Computed values

Task: estimate the DFT-PBEsol result for interstitial vanadium (V, which isn't a vacancy) in rutile GeO2 in P42/mnm (in the lowest form on its migration path) (remark: not checked against measurements).
Answer: relaxation volume at charge +3, Fermi level at the top of the valence band 19.9 Å³ and Ω_rel for q = +3 with EF at the conduction-band minimum 44.6 Å³

Q: What does DFT-HSE06 give for the Ca_Zr–V_O pair in monoclinic ZrO₂ (in its lowest form at each charge) (remark: not checked against measurements)?
A: The relaxation volume at charge -2, Fermi level at the top of the valence band is 5.9 Å³, the Ω_rel for q = -2 with EF at the conduction-band minimum is 7.0 Å³, the strain derivative of the defect formation energy, dE_f/dε, for biaxial tension in the (001) plane, q = -2, EF at the VBM is -160 meV/% and the ∂E_form/∂ε for [100] uniaxial loading with free lateral relaxation, tensile strain positive, charge -2, Fermi energy at the VBM is -98 meV/%.

Task: estimate the DFT-r2SCAN result for S on N's site next to a vacancy of N in wurtzite GaN in P63mc (in its lowest form at each charge) (remark: not checked against measurements).
Answer: relaxation volume at charge +1, Fermi level at the top of the valence band 11.2 Å³, Ω_rel for q = +1 with EF at the conduction-band minimum 16.9 Å³, strain derivative of the defect formation energy, dE_f/dε, for biaxial tension in the (001) plane, q = +1, EF at the VBM -212 meV/%, strain sensitivity of the defect formation energy under [100] uniaxial tensile stress, signed minimum over orientations (q = +1, Fermi level at VBM) -114 meV/% and max ∂E_form/∂ε for [100] uniaxial stress, tension positive, maximum taken over orientations, charge state q = +1, εF = VBM -22 meV/%

Q: What does DFT-r2SCAN give for the Si_C–Nᵢ pair in 4H-SiC (in its lowest form at each charge) (remark: not checked against measurements)?
A: The relaxation volume at charge +1, Fermi level at the top of the valence band is 18.6 Å³, the Ω_rel for q = +1 with EF at the conduction-band minimum is 19.0 Å³, the strain derivative of the defect formation energy, dE_f/dε, for biaxial tension in the (001) plane, q = +1, EF at the VBM is -438 meV/%, the strain sensitivity of the defect formation energy under [100] uniaxial tensile stress, signed minimum over orientations (q = +1, Fermi level at VBM) is -284 meV/% and the max ∂E_form/∂ε for [100] uniaxial stress, tension positive, maximum taken over orientations, charge state q = +1, εF = VBM is 36 meV/%.